Computed values

Compound & Space group & System & Method & Remark & Static k value \\
\hline
InAlO3 & R3m & - & PBEsol & - & 10.2 \\
ZnMg2O3 & I4/mmm, No. 139 & +1.5% biaxial strain parallel to (001) & PBEsol & - & 15.6 \\
PbSiC2 & P3m1, No. 156 & -1% biaxial strain parallel to (10-10) & PBE & doubtful & 15.0 \\
AlPS4 & P-42c, No. 112 & +0.8% biaxial strain parallel to (001) & PBE+D3(BJ) & - & 6.3 \\
Na2HCl & R-3m, No. 166 & +1% biaxial strain parallel to (10-10), zero out-of-plane strain & PBE & - & 11.2 \\
ordered AlP0.5As0.5 & Pmn21, No. 31 & +0.8% biaxial strain parallel to (001) & PBEsol & - & 11.2 \\
Sn3ZnO4 & I4mm, No. 107 & +2% strain along the [001] axis, no transverse cell relaxation & PBE+D3(BJ) & - & 15.9 \\
Mg3CTe & Pm-3m, No. 221 & +1.6% biaxial strain parallel to (001), zero out-of-plane strain & PBEsol & doubtful & 31.2 \\